Relaxed structures from a DFT study of an ordered monolayer of the carboxylic acid C19H38O2 (R-COOH → RCOO* + ½ H2, R = octadecyl) on bare θ-TaN(0001), ending in Ta

They can include metastable forms, forms that only their symmetry keeps from distorting, and reference structures, such as a clean host or a free molecule. Many lattices were held, and may come from another functional. Learned potentials proposed many of the starting structures, and made any amorphous part.

A slab (38 C, 74 H, 15 N, 4 O and 20 Ta atoms), relaxed in rev-vdW-DF2 with the first 15 atoms held:
151
Lattice="-7.6124 1.465 0 -2.5375 -4.395 0 0 0 54" pbc="T T F"
Ta -5.075 -2.93 1
Ta -7.612 -1.465 1
Ta -2.538 -1.465 1
Ta -5.075 0 1
Ta 0 0 1
N -6.767 -2.93 2.44
N -1.692 -2.93 2.44
N -4.229 -1.465 2.44
N -6.767 0 2.44
N -1.692 0 2.44
Ta -5.075 -2.93 3.88
Ta -7.612 -1.465 3.88
Ta -2.538 -1.465 3.88
Ta -5.075 0 3.88
Ta 0 0 3.88
N -6.769 -2.93 5.327
N -1.691 -2.93 5.328
N -4.23 -1.465 5.33
N -6.767 0 5.33
N -1.69 -0.002 5.327
Ta -2.536 -4.394 6.785
Ta -5.076 -2.933 6.775
Ta -7.612 -1.465 6.783
Ta -2.535 -1.466 6.779
Ta -5.078 0.001 6.782
N -6.769 -2.932 8.199
N -9.301 -1.465 8.202
N -4.231 -1.469 8.227
N -6.778 0.005 8.214
N -1.688 -0.008 8.204
Ta -5.082 -2.932 9.646
Ta -7.615 -1.461 9.721
Ta -2.54 -1.483 9.718
Ta -5.063 0.017 9.739
Ta -0.01 -0.015 9.736
C -4.238 -1.456 11.453
H -4.768 -3.605 11.675
O -2.846 -1.465 11.684
O -4.835 -0.209 11.712
O -7.686 -1.134 11.775
O -7.563 1.099 11.777
C -4.953 -2.597 12.17
H -6.033 -2.411 12.191
C -7.562 -0.022 12.409
H -3.377 -2.978 13.605
C -4.463 -2.789 13.611
H -2.404 -0.485 13.87
C -7.321 -0.026 13.89
H -6.217 -0.055 14.004
H -4.62 -1.83 14.14
H -3.763 0.591 14.13
H -7.611 -2.144 14.234
C -2.677 0.484 14.322
H -7.639 0.948 14.295
H -9.052 -1.162 14.499
C -7.958 -1.185 14.657
C -2.43 0.465 15.826
H -3.88 -3.992 16.03
H -2.776 -1.65 16.134
C -7.654 -1.124 16.157
H -5.296 -2.97 16.268
H -6.557 -1.142 16.313
H -4.222 -0.652 16.279
C -3.143 -0.685 16.53
H -7.919 -3.23 16.587
H -7.995 -0.153 16.563
H -9.391 -2.269 16.74
C -8.303 -2.258 16.952
C -2.98 -0.653 18.045
H -1.902 -0.667 18.301
H -3.278 -2.768 18.392
H -3.365 0.308 18.435
C -8.097 -2.162 18.467
H -4.755 -1.808 18.472
H -7.013 -2.152 18.694
C -3.684 -1.805 18.754
H -8.485 -1.191 18.828
H -5.823 0.127 18.899
H -7.311 1.072 18.975
C -6.234 1.097 19.239
C -3.562 -1.733 20.272
H -3.844 -3.845 20.647
H -2.49 -1.72 20.554
H -3.973 -0.769 20.628
H -5.33 -2.897 20.699
C -8.635 -3.19 20.76
H -7.562 -3.166 21.033
C -4.262 -2.88 20.992
H -9.049 -2.222 21.099
H -6.367 -0.903 21.18
H -7.858 0.037 21.229
C -6.787 0.065 21.513
C -4.154 -2.787 22.51
H -3.084 -2.764 22.8
H -4.574 -1.821 22.85
H -1.892 -0.501 22.904
H -3.382 0.44 22.944
C -6.676 0.172 23.035
C -4.852 -3.93 23.239
H -5.607 0.198 23.325
H -6.948 -1.936 23.449
H -7.096 1.139 23.369
H -8.44 -0.998 23.486
C -7.372 -0.969 23.779
C -4.749 -3.826 24.759
H -3.681 -3.8 25.052
H -5.173 -2.859 25.092
H -2.489 -1.539 25.153
H -3.978 -0.597 25.195
C -7.271 -0.864 25.302
C -2.911 -0.573 25.49
H -6.203 -0.836 25.598
H -7.695 0.102 25.635
H -7.544 -2.974 25.706
H -9.036 -2.035 25.75
C -7.967 -2.007 26.041
C -2.809 -0.476 27.011
H -1.741 -0.453 27.305
H -3.231 0.49 27.348
H -3.091 -2.585 27.384
H -4.578 -1.641 27.43
C -7.861 -1.906 27.563
C -3.512 -1.623 27.731
H -6.792 -1.881 27.854
H -8.281 -0.94 27.9
H -5.606 0.379 27.964
H -7.091 1.328 28.026
C -8.557 -3.048 28.305
C -3.42 -1.552 29.255
H -3.712 -3.667 29.571
H -5.194 -2.719 29.639
H -2.355 -1.537 29.56
H -3.847 -0.594 29.61
C -8.43 -2.946 29.825
C -4.131 -2.715 29.945
H -7.357 -2.956 30.103
H -8.812 -1.964 30.161
H -6.267 -0.647 30.219
H -7.699 0.376 30.344
C -6.617 0.338 30.582
C -4.033 -2.671 31.468
H -2.98 -2.69 31.796
H -4.545 -3.529 31.935
H -4.485 -1.749 31.869
C -6.433 0.417 32.098
H -5.357 0.326 32.338
H -9.272 -2.977 32.451
H -6.936 -1.663 32.53
H -8.307 -0.539 32.66
C -7.226 -0.649 32.851
H -7.07 -0.582 33.938

A slab (38 C, 74 H, 15 N, 4 O and 20 Ta atoms), relaxed in rev-vdW-DF2 with the first 15 atoms held:
151
Lattice="-7.6124 1.465 0 -2.5375 -4.395 0 0 0 54" pbc="T T F"
Ta -5.075 -2.93 1
Ta -7.612 -1.465 1
Ta -2.538 -1.465 1
Ta -5.075 0 1
Ta 0 0 1
N -6.767 -2.93 2.44
N -1.692 -2.93 2.44
N -4.229 -1.465 2.44
N -6.767 0 2.44
N -1.692 0 2.44
Ta -5.075 -2.93 3.88
Ta -7.612 -1.465 3.88
Ta -2.538 -1.465 3.88
Ta -5.075 0 3.88
Ta 0 0 3.88
N -6.766 -2.93 5.33
N -9.303 -1.466 5.329
N -4.23 -1.465 5.328
N -6.765 -0.002 5.327
N -1.694 0 5.326
Ta -5.074 -2.928 6.785
Ta -7.609 -1.468 6.782
Ta -2.539 -1.463 6.778
Ta -5.074 0 6.783
Ta -0.002 -0.003 6.774
N -6.757 -2.936 8.215
N -1.696 -2.934 8.225
N -4.231 -1.463 8.203
N -6.767 -0.003 8.198
N -1.701 -0.002 8.203
Ta -7.61 1.461 9.643
Ta -5.082 -2.945 9.732
Ta -2.552 -1.479 9.717
Ta -7.602 -1.443 9.74
Ta -5.07 -0.002 9.723
C -9.293 -1.466 11.451
O -2.38 -1.729 11.684
O -7.911 -1.363 11.71
H -0.735 -0.073 11.672
O -5.415 -3.064 11.776
O -4.748 0.105 11.771
C -9.921 -2.657 12.167
H -6.68 0.897 12.189
C -6.383 -3.628 12.407
C -2.722 -3.797 13.606
H -3.427 -2.95 13.602
C -6.506 -3.429 13.888
H -1.762 -0.857 13.854
H -7.073 -2.482 14.009
H -9.426 -1.993 14.14
H -7.767 -0.039 14.11
H -5.673 -0.327 14.219
H -5.502 -3.234 14.295
C -0.785 -0.616 14.308
H -4.113 -1.105 14.479
C -4.668 -0.164 14.645
C -0.925 -0.421 15.812
H -4.054 -3.902 16.023
H -2.59 -1.772 16.106
C -4.766 0.119 16.148
H -7.86 -3.331 16.31
H -8.621 -1.068 16.256
H -7.541 1.23 16.256
C -1.573 -1.613 16.508
H -6.468 -1.154 16.567
H -3.753 0.297 16.555
H -4.906 -1.96 16.72
C -5.434 -1.01 16.935
C -1.633 -1.461 18.022
H -2.183 -0.534 18.279
H -3.318 -2.778 18.354
H -9.361 -2.111 18.445
H -8.222 0.148 18.417
C -5.456 -0.79 18.451
C -2.284 -2.647 18.724
H -5.988 0.154 18.681
H -4.422 -0.644 18.815
H -7.151 -2.072 18.875
H -5.59 -2.888 18.962
C -6.108 -1.942 19.221
C -2.293 -2.506 20.242
H -2.821 -1.573 20.521
H -3.983 -3.808 20.605
H -8.868 -0.915 20.605
C -6.093 -1.767 20.742
H -7.494 1.239 20.665
C -2.94 -3.687 20.956
H -6.613 -0.826 21.01
H -5.05 -1.639 21.087
H -7.785 -3.056 21.158
H -3.687 0.52 21.215
C -6.738 -2.934 21.495
C -2.922 -3.549 22.474
H -3.438 -2.611 22.763
H -9.49 -1.966 22.82
H -2.076 -0.448 22.854
H -8.127 0.198 22.906
C -6.709 -2.782 23.019
C -1.031 -0.33 23.197
H -7.222 -1.842 23.304
H -5.663 -2.662 23.358
H -5.864 0.324 23.424
H -4.305 -0.499 23.478
C -4.817 0.442 23.763
C -1.003 -0.187 24.716
H -4.051 -3.641 25.004
H -2.697 -1.474 25.108
H -7.569 1.393 25.056
H -8.752 -0.833 25.157
C -4.788 0.59 25.286
C -1.651 -1.359 25.447
H -7.837 -2.866 25.573
H -3.741 0.708 25.625
H -4.922 -1.523 25.747
H -6.481 -0.699 25.694
C -5.433 -0.581 26.03
C -1.618 -1.213 26.967
H -2.129 -0.273 27.255
H -8.183 0.368 27.304
H -3.308 -2.505 27.356
H -9.36 -1.859 27.411
C -5.401 -0.426 27.552
C -2.263 -2.386 27.701
H -5.917 0.514 27.833
H -4.354 -0.298 27.887
H -5.513 -2.532 28.044
H -7.082 -1.728 27.97
C -6.037 -1.592 28.309
C -2.242 -2.246 29.222
H -2.755 -1.308 29.513
H -3.932 -3.542 29.581
H -8.809 -0.67 29.57
H -9.985 -2.891 29.655
C -6.012 -1.407 29.827
C -2.894 -3.425 29.943
H -6.557 -0.479 30.089
H -4.97 -1.239 30.16
H -7.64 -2.771 30.254
H -6.039 -3.499 30.391
C -6.611 -2.575 30.609
C -2.891 -3.279 31.464
H -3.424 -2.364 31.773
H -1.863 -3.209 31.855
H -3.382 -4.134 31.959
C -6.631 -2.341 32.121
H -7.24 -1.444 32.341
H -5.61 -2.099 32.467
H -5.649 0.595 32.591
H -3.992 -0.03 32.748
C -4.627 0.859 32.907
H -7.189 -3.334 33.989

A slab (38 C, 74 H, 15 N, 4 O and 20 Ta atoms), relaxed in rev-vdW-DF2 with the first 15 atoms held:
151
Lattice="-7.6124 1.465 0 -2.5375 -4.395 0 0 0 54" pbc="T T F"
Ta -5.075 -2.93 1
Ta -7.612 -1.465 1
Ta -2.538 -1.465 1
Ta -5.075 0 1
Ta 0 0 1
N -6.767 -2.93 2.44
N -1.692 -2.93 2.44
N -4.229 -1.465 2.44
N -6.767 0 2.44
N -1.692 0 2.44
Ta -5.075 -2.93 3.88
Ta -7.612 -1.465 3.88
Ta -2.538 -1.465 3.88
Ta -5.075 0 3.88
Ta 0 0 3.88
N -6.765 -2.932 5.327
N -1.693 -2.929 5.326
N -4.229 -1.465 5.329
N -6.766 0 5.329
N -1.693 0.001 5.328
Ta -2.54 -4.393 6.779
Ta -5.074 -2.929 6.785
Ta -7.615 -1.467 6.775
Ta -2.537 -1.463 6.782
Ta -5.072 -0.002 6.782
N -6.763 -2.935 8.202
N -1.695 -2.933 8.203
N -4.224 -1.47 8.214
N -6.771 -0.004 8.227
N -1.696 0.006 8.202
Ta -7.613 -1.469 9.647
Ta -5.077 -2.936 9.736
Ta -2.549 -1.47 9.715
Ta -5.07 0.017 9.738
Ta -0.016 -0.008 9.721
C -6.797 0.041 11.458
H -7.178 -2.113 11.716
O -2.89 -1.609 11.742
O -5.408 0.056 11.699
O -7.428 1.27 11.703
O -4.76 -2.837 11.808
H -8.588 -1.008 12.043
C -7.5 -1.116 12.151
C -3.789 -2.246 12.408
C -7.195 -1.214 13.649
H -6.107 -1.236 13.806
H -7.413 -3.349 13.875
C -3.658 -2.247 13.905
H -8.922 -2.47 14.004
H -2.586 -2.128 14.136
H -7.562 -0.283 14.119
H -1.218 0.022 14.243
C -7.857 -2.428 14.295
H -4.137 -1.315 14.27
H -5.313 -3.557 14.387
C -4.241 -3.459 14.631
C -7.733 -2.415 15.813
C -4.048 -3.349 16.148
H -6.669 -2.335 16.105
H -5.315 -0.16 16.111
H -8.216 -1.502 16.214
H -6.872 0.663 16.179
H -2.969 -3.247 16.377
H -4.515 -2.411 16.509
C -5.813 0.758 16.483
H -1.594 -1.07 16.601
H -3.157 -0.256 16.674
C -2.088 -0.135 16.931
C -5.723 0.813 18.003
H -7.202 -3.48 18.309
H -8.761 -2.66 18.361
H -5.827 -1.317 18.365
H -7.393 -0.507 18.385
C -1.949 0.001 18.451
C -6.339 -0.394 18.701
H -0.881 0.111 18.719
H -4.973 -3.454 18.779
H -2.055 -2.114 18.91
H -3.616 -1.294 18.931
C -2.554 -1.175 19.222
C -6.269 -0.293 20.221
H -5.213 -0.183 20.536
H -6.773 0.638 20.547
H -6.384 -2.414 20.623
H -7.946 -1.597 20.621
C -2.462 -1.038 20.745
C -6.893 -1.483 20.94
H -1.403 -0.926 21.044
H -2.96 -0.099 21.059
H -2.583 -3.154 21.193
H -4.142 -2.33 21.19
C -3.085 -2.215 21.5
C -6.83 -1.36 22.459
H -5.777 -1.245 22.778
H -7.338 -0.425 22.771
H -6.945 -3.477 22.882
H -8.509 -2.662 22.867
C -3.015 -2.081 23.023
C -7.457 -2.543 23.189
H -1.96 -1.965 23.336
H -3.521 -1.145 23.332
H -3.135 -4.198 23.463
H -4.695 -3.377 23.453
C -3.641 -3.261 23.769
C -7.4 -2.41 24.709
H -6.347 -2.293 25.03
H -7.909 -1.474 25.013
H -4.98 -0.131 25.136
H -6.542 0.686 25.118
C -3.579 -3.129 25.292
C -5.491 0.804 25.442
H -2.525 -3.014 25.61
H -4.085 -2.193 25.599
H -1.162 -0.851 25.736
H -2.724 -0.03 25.714
C -1.671 0.087 26.036
C -5.438 0.936 26.963
H -6.923 -3.342 27.287
H -8.486 -2.524 27.266
H -5.556 -1.18 27.381
H -7.118 -0.365 27.356
C -1.616 0.229 27.557
C -6.069 -0.248 27.69
H -3.102 -4.042 27.879
H -4.665 -3.23 27.855
H -1.72 -1.882 28.029
H -3.29 -1.079 27.982
C -2.241 -0.945 28.31
C -6.032 -0.131 29.213
H -6.545 0.801 29.523
H -6.159 -2.25 29.603
H -7.719 -1.433 29.559
H -4.984 -0.025 29.553
C -2.199 -0.777 29.83
C -6.678 -1.324 29.915
H -2.743 0.147 30.109
H -3.818 -2.153 30.25
H -1.154 -0.612 30.152
H -2.212 -2.874 30.368
C -2.787 -1.956 30.602
C -6.662 -1.212 31.438
H -5.63 -1.155 31.821
H -7.187 -0.301 31.771
H -7.152 -2.076 31.917
C -2.798 -1.743 32.116
H -3.411 -0.853 32.352
H -1.776 -1.501 32.458
H -4.347 -3.211 32.576
H -2.688 -3.837 32.702
C -3.322 -2.953 32.886
H -3.335 -2.771 33.972

A slab (38 C, 74 H, 15 N, 4 O and 20 Ta atoms), relaxed in rev-vdW-DF2 with the first 15 atoms held:
151
Lattice="-7.6124 1.465 0 -2.5375 -4.395 0 0 0 54" pbc="T T F"
Ta -5.075 -2.93 1
Ta -7.612 -1.465 1
Ta -2.538 -1.465 1
Ta -5.075 0 1
Ta 0 0 1
N -6.767 -2.93 2.44
N -1.692 -2.93 2.44
N -4.229 -1.465 2.44
N -6.767 0 2.44
N -1.692 0 2.44
Ta -5.075 -2.93 3.88
Ta -7.612 -1.465 3.88
Ta -2.538 -1.465 3.88
Ta -5.075 0 3.88
Ta 0 0 3.88
N -6.767 -2.931 5.327
N -1.691 -2.929 5.325
N -4.23 -1.465 5.327
N -6.766 -0.001 5.327
N -1.693 0.001 5.326
Ta -10.148 -2.929 6.777
Ta -5.077 -2.927 6.785
Ta -7.613 -1.466 6.783
Ta -2.539 -1.468 6.78
Ta -5.072 -0.001 6.786
N -6.768 -2.929 8.212
N -9.298 -1.461 8.199
N -4.235 -1.464 8.223
N -6.772 0.004 8.206
N -1.685 0.002 8.193
Ta -5.083 -2.926 9.714
Ta -7.625 -1.474 9.746
Ta -2.511 -1.446 9.728
Ta -5.08 0.004 9.714
Ta -0.026 -0.029 9.669
C -0.878 -1.514 11.498
H -2.888 -3.761 11.716
O -2.265 -1.531 11.707
O -7.887 -1.296 11.72
O -5.111 -2.585 11.769
O -5.038 -0.348 11.767
H -6.687 0.908 12.196
C -7.77 1.091 12.202
C -5.128 -1.465 12.398
C -0.614 -0.19 13.654
H -1.702 -0.009 13.669
H -2.673 -2.494 13.899
C -5.356 -1.467 13.882
H -6.459 -1.442 14.007
H -8.926 -2.104 14.168
H -8.053 0.315 14.177
H -5.055 0.649 14.221
H -5.031 -2.441 14.28
C -2.399 -3.46 14.358
H -3.623 -0.34 14.502
C -4.718 -0.31 14.651
C -2.651 -3.432 15.86
H -3.74 -3.368 16.058
C -5.036 -0.365 16.149
H -2.304 -1.316 16.155
H -9.938 -2.924 16.31
H -8.475 -0.849 16.326
H -6.134 -0.338 16.294
H -7.294 -2.654 16.576
C -1.944 -2.278 16.563
H -4.706 -1.337 16.56
H -5.833 -3.629 16.752
C -4.386 0.767 16.949
C -2.125 -2.297 18.076
H -3.207 -2.277 18.318
H -1.823 -0.18 18.409
H -9.361 -1.791 18.479
H -7.964 0.319 18.516
C -4.614 0.678 18.461
H -5.701 0.676 18.674
C -1.427 -1.143 18.784
H -4.237 -0.294 18.832
H -6.882 -1.611 18.887
H -5.401 -2.562 18.99
C -6.481 -2.581 19.238
C -1.567 -1.203 20.301
H -2.642 -1.208 20.57
H -3.816 -3.485 20.663
H -8.778 -0.7 20.669
H -7.41 1.421 20.741
C -6.64 -2.677 20.758
H -7.717 -2.692 21.016
C -0.87 -0.054 21.02
H -6.237 -3.646 21.11
H -4.879 -1.515 21.242
H -6.365 -0.568 21.166
C -5.954 -1.536 21.512
C -0.998 -0.134 22.538
H -2.07 -0.151 22.815
H -3.257 -2.417 22.913
H -8.197 0.368 22.892
H -9.383 -1.898 22.982
C -6.087 -1.628 23.034
C -2.842 -3.381 23.264
H -7.16 -1.646 23.309
H -5.675 -2.593 23.384
H -5.812 0.484 23.431
H -4.324 -0.46 23.5
C -5.397 -0.482 23.777
C -2.964 -3.468 24.783
H -4.036 -3.488 25.064
H -7.623 1.428 25.131
H -2.688 -1.357 25.161
H -8.813 -0.836 25.226
C -5.521 -0.571 25.299
C -2.271 -2.32 25.511
H -5.105 -1.535 25.648
H -6.592 -0.593 25.579
H -7.787 -2.854 25.694
H -3.759 0.6 25.762
C -4.832 0.576 26.04
C -2.389 -2.406 27.03
H -3.46 -2.426 27.314
H -1.971 -3.369 27.379
H -2.111 -0.294 27.393
H -8.237 0.227 27.459
C -4.958 0.483 27.561
C -1.693 -1.254 27.75
H -6.031 0.462 27.837
H -4.546 -0.484 27.907
H -5.73 -2.756 28.042
H -7.211 -1.802 27.96
C -6.805 -2.771 28.308
C -1.798 -1.317 29.273
H -4.037 -3.596 29.578
H -1.378 -2.274 29.636
H -2.866 -1.327 29.569
H -7.636 1.308 29.669
C -6.951 -2.868 29.827
C -1.09 -0.153 29.963
H -8.027 -2.855 30.091
H -6.576 -0.771 30.215
H -4.038 0.545 30.171
H -5.15 -1.798 30.37
C -6.235 -1.756 30.589
C -1.205 -0.187 31.485
H -2.261 -0.151 31.801
H -0.77 -1.111 31.896
H -3.225 -3.728 31.953
C -6.444 -1.823 32.102
H -7.525 -1.734 32.324
H -6.146 -2.821 32.469
H -5.956 0.261 32.526
H -4.583 -0.856 32.686
C -5.667 -0.748 32.859
H -5.84 -0.807 33.945

A slab (19 C, 37 H, 9 N, 2 O and 12 Ta atoms), relaxed in rev-vdW-DF2 with the first 9 atoms held:
79
Lattice="2.5375 4.395 0 -5.0749 0 0 0 0 54" pbc="T T F"
Ta 0 0 1
Ta -2.538 1.465 1
Ta 0 2.93 1
N -1.692 0 2.44
N 0.846 1.465 2.44
N -1.692 2.93 2.44
Ta 0 0 3.88
Ta -2.538 1.465 3.88
Ta 0 2.93 3.88
N -1.692 0.001 5.331
N -4.228 1.464 5.328
N -1.694 2.93 5.328
Ta -5.072 0 6.779
Ta -2.54 1.468 6.781
Ta -0.002 2.928 6.777
N -4.226 1.464 8.199
N -1.692 2.934 8.201
N 0.842 4.392 8.235
Ta -2.554 1.462 9.746
Ta 0.002 2.946 9.657
Ta -2.542 4.382 9.736
C -1.72 0.034 11.475
O -0.325 0.077 11.681
O -2.333 1.28 11.704
H 0.207 2.294 11.717
C 0.139 3.3 12.248
H -0.924 3.54 12.391
H -3.178 2.87 13.438
C 0.823 3.047 13.606
H 0.325 0.96 13.746
H 0.73 3.981 14.194
C 0.23 1.867 14.368
H -0.857 2.018 14.525
H -3.056 1.591 15.551
C 0.922 1.632 15.711
H -1.877 3.884 15.708
C -4.6 0.34 16.393
H 0.748 2.493 16.386
H -0.622 0.365 16.551
H -2.802 0.089 17.57
C -3.9 0.076 17.725
H -1.545 2.317 17.664
H -4.113 0.907 18.426
C -1.762 3.144 18.368
H -2.859 3.126 18.523
H 0.04 2.904 19.541
H -1.219 0.72 19.623
C -1.057 2.876 19.697
C -1.441 1.541 20.332
H -1.279 3.698 20.404
H -2.538 1.512 20.49
H 0.367 1.298 21.496
H 1.634 3.513 21.589
C -0.73 1.274 21.657
C 1.422 4.337 22.297
H -0.945 2.099 22.364
H 0.326 4.315 22.463
H -1.84 4.085 23.451
H -3.121 1.912 23.558
C 2.14 4.068 23.619
H -0.604 0.501 24.325
C -3.327 2.74 24.264
H 0.653 2.725 24.431
H -1.515 2.481 25.419
H -2.812 0.319 25.531
C -2.61 2.473 25.587
C -3.014 1.15 26.235
H -2.812 3.304 26.289
H -4.11 1.146 26.396
H -1.215 0.854 27.408
H -0.023 3.119 27.499
C -2.313 0.87 27.564
C -0.216 3.949 28.204
H -2.506 1.702 28.268
H -1.312 3.973 28.349
H 1.565 3.614 29.421
C 0.469 3.663 29.539
H 0.136 2.704 29.968
H -2.286 0.06 30.275

A slab (19 C, 37 H, 9 N, 2 O and 12 Ta atoms), relaxed in rev-vdW-DF2 with the first 9 atoms held:
79
Lattice="2.5375 4.395 0 -5.0749 0 0 0 0 54" pbc="T T F"
Ta 0 0 1
Ta -2.538 1.465 1
Ta 0 2.93 1
N -1.692 0 2.44
N 0.846 1.465 2.44
N -1.692 2.93 2.44
Ta 0 0 3.88
Ta -2.538 1.465 3.88
Ta 0 2.93 3.88
N -1.694 0.001 5.339
N -4.228 1.467 5.334
N -1.692 2.928 5.341
Ta -0.002 0 6.774
Ta -2.536 1.463 6.787
Ta 0.001 2.933 6.786
N 0.85 1.491 8.225
N -1.681 2.938 8.24
N 0.846 4.389 8.216
Ta 0.001 0.05 9.617
Ta -2.592 1.524 9.705
Ta 0.027 2.906 9.717
O -1.778 3.089 11.065
O 1.132 3.974 11.268
C -3.191 2.752 11.501
H -0.011 1.286 12.76
C -3.189 2.312 12.937
H -2.535 1.421 12.996
C 0.496 1.964 13.473
H -0.123 2.88 13.522
H -2.72 3.102 13.56
H -1.36 0.34 14.754
H -3.9 0.372 14.763
C 0.577 1.301 14.849
C -0.782 0.967 15.46
H -3.934 1.954 15.544
H -1.37 1.898 15.587
H -2.623 3.708 16.665
H -0.077 3.693 16.723
C -0.669 0.245 16.802
C 0.52 4.299 17.433
H -0.08 0.864 17.506
H -2.597 0.836 17.59
H 1.224 2.617 18.596
H -1.303 2.613 18.684
C 0.647 3.549 18.758
C -0.697 3.206 19.397
H 1.248 4.152 19.466
H -1.27 4.139 19.571
H 0.006 1.506 20.536
H -2.518 1.506 20.639
C -0.566 2.439 20.712
C -1.908 2.094 21.353
H 0.041 3.03 21.424
H -2.479 3.026 21.534
H -1.201 0.389 22.482
H -3.723 0.383 22.597
C -1.773 1.32 22.663
C -3.113 0.972 23.309
H -1.164 1.909 23.376
H -3.684 1.903 23.493
H 0.14 3.663 24.434
C -2.97 0.199 24.619
H -2.381 3.65 24.569
H -2.357 0.789 25.327
C -1.768 4.246 25.273
H 0.197 0.782 25.454
H -1.044 2.551 26.406
H -3.56 2.533 26.568
C -1.614 3.483 26.588
C -2.943 3.141 27.258
H -0.995 4.08 27.285
H 1.557 4.073 27.427
H -2.216 1.466 28.413
H 0.324 1.457 28.598
C -2.783 2.4 28.586
C 0.958 2.076 29.254
H -2.162 3.008 29.268
H 0.395 2.998 29.479
H -3.978 1.531 30.2

A slab (19 C, 37 H, 9 N, 2 O and 12 Ta atoms), relaxed in rev-vdW-DF2 with the first 9 atoms held:
79
Lattice="2.5375 4.395 0 -5.0749 0 0 0 0 54" pbc="T T F"
Ta 0 0 1
Ta -2.538 1.465 1
Ta 0 2.93 1
N -1.692 0 2.44
N 0.846 1.465 2.44
N -1.692 2.93 2.44
Ta 0 0 3.88
Ta -2.538 1.465 3.88
Ta 0 2.93 3.88
N -1.694 0 5.329
N 0.846 1.465 5.331
N -1.69 2.928 5.328
Ta -2.534 1.465 6.782
Ta -0.002 2.932 6.782
Ta 2.536 4.393 6.777
N -1.696 0.001 8.201
N 0.844 1.464 8.234
N -1.686 2.93 8.202
Ta 0.007 0.012 9.652
Ta -2.537 1.452 9.745
Ta -0.017 2.921 9.746
C -4.225 1.454 11.472
O -2.836 1.574 11.691
O 0.176 2.666 11.705
H 1.999 4.084 11.653
C -4.8 0.26 12.223
H -1.447 3.942 12.408
H -1.454 0.987 13.312
C -0.442 0.619 13.539
H -3.033 2.871 13.919
H 0.102 1.458 14.006
C 2.04 3.814 14.496
H -0.08 3.624 14.788
H -2.118 3.797 15.111
C 0.814 3.828 15.406
H -1.872 0.445 15.831
H -3.847 1.832 16.143
C 0.908 2.814 16.547
H -1.162 2.215 16.64
H 1.71 3.128 17.243
C -0.396 2.632 17.319
H -0.782 3.621 17.636
H 0.217 0.774 18.242
H -2.256 0.913 18.524
C -0.256 1.73 18.544
C -1.585 1.432 19.234
H 0.441 2.197 19.266
H -2.093 2.386 19.481
H 1.639 4.054 20.267
H -0.865 4.084 20.443
C -1.44 0.597 20.504
C -2.776 0.255 21.159
H -0.801 1.137 21.228
H -3.332 1.191 21.368
H 0.467 2.919 22.251
H -2.049 2.923 22.39
C -0.096 3.852 22.454
C -1.434 3.505 23.103
H -2.013 0.029 23.171
H -4.538 0.043 23.293
H -0.721 1.794 24.221
H -3.239 1.781 24.353
C -1.292 2.726 24.409
C -2.629 2.378 25.059
H -0.679 3.312 25.12
H 1.872 3.309 25.236
H -1.908 0.685 26.197
H -4.423 0.659 26.343
C -2.481 1.616 26.375
C -3.814 1.272 27.036
H -1.867 2.214 27.076
H 0.681 2.203 27.198
H -0.549 4 28.204
C -3.663 0.535 28.368
H 1.989 3.973 28.361
C 0.073 0.204 29.023
H -3.054 1.15 29.055
H -0.499 1.122 29.239
H -2.331 4.056 29.972
